First-principles data

compound	system	functional	remark	Ru-Cl separation at the saddle point for the dissociating bond [angstrom]	Cl-B separation at the saddle point for the nascent bond [angstrom]	transition-state imaginary-mode wavenumber with immobile slab atoms, sign dropped [cm⁻¹]	net charge on the adsorbate at the saddle point (Bader partitioning) [e]	zero-point energy correction to the forward activation energy [eV]
surface step RuCl2(CO)3* + B* → RuCl(CO)3* + BCl* on an Ru(0001) slab carrying 23.9 preadsorbed B atoms per nm²	lateral cell area: 1.59 nm²	rev-vdW-DF2	the barrier may be too high, as the path starts above the reactants' lowest state; the surface itself rearranges; the layer rearranges into a higher form than its reference, and a lower one may exist; the search may have missed a lower arrangement of the layer	2.69	2.41	146	-0.35	-0.03